Computed values

When the reaction AlCl3(g) → AlCl2* + Cl* (dissociative adsorption; AlCl2 goes to the N rest atom and Cl to the In adatom) at an adatom and the nearest rest atom (bare In and bare N) on clean InN(000-1)-(2×2) with In adatoms (1.30 nm² cell) is calculated with r²SCAN+rVV10 (remark: the saddle may be that of another motion), the d(Al–N) at the TS (bond formed) is 1.78 Å, the d(Cl–In) at the TS (bond formed) is 2.34 Å, the d(Al–Cl) at the TS (bond cleaved) is 5.14 Å and the lower bound on the imaginary frequency of the transition state is 67 cm⁻¹.